Q: What does HISS give for SrTa2O6 [C2/m]?
A: The theoretical band gap is 6.62 eV.
In experiments on SrTa2O6 (orthorhombic, Pnma), the band gap is 4.4 eV.